Computed values

WMo₉ (110) (P4/mmm, tetragonal), 6.6-Å-thick slab | DFT-PBEsol (remark: doubtful) | density of states within about 0.2 eV of the Fermi level: 0.850 states/eV per atom
Cu4Si (I4/m), (110) surface, 4.0 Å film | DFT (LDA) | density of states within about 0.2 eV of the Fermi level: 0.481 states/eV per atom
Hf₆PdGa₂ (101̄0) (P6̄2m, hexagonal), 6.7-Å-thick slab | DFT (LDA) | density of states within about 0.2 eV of the Fermi level: 1.268 states/eV per atom
Ru7Co (P-6m2), (11-20) surface, 5.4 Å film | DFT-r2SCAN (remark: doubtful) | density of states within about 0.2 eV of the Fermi level: 1.099 states/eV per atom | spin polarisation near the Fermi level: -7.16 % | largest spin moment on one atom: 2.151 μB
Cu2HgSiSe2Te2 (Fmm2), (110) surface, 8.9 Å film | r²SCAN+D3(BJ) | density of states within about 0.2 eV of the Fermi level: 0.719 states/eV per atom
MnNi₃Ga₂ (101̄0) (P3̄m1, trigonal), 7.0-Å-thick slab | DFT-PBEsol | density of states within about 0.2 eV of the Fermi level: 0.627 states/eV per atom | spin polarisation near the Fermi level: -15.23 % | largest spin moment on one atom: 3.331 μB
cubic zirconium nitride (001), 9.1-Å-thick slab | MVS | density of states within about 0.2 eV of the Fermi level: 0.398 states/eV per atom
neptunium diarsenide (NpAs₂) (P4/nmm, tetragonal) | DFT (LDA) | density of states within about 0.2 eV of the Fermi level: 2.483 states/eV per atom | spin polarisation near the Fermi level: 85.37 % | largest spin moment on one atom: 2.919 μB [observed: ordered moment = 1.45 μB (ZrSiS type, for Np)]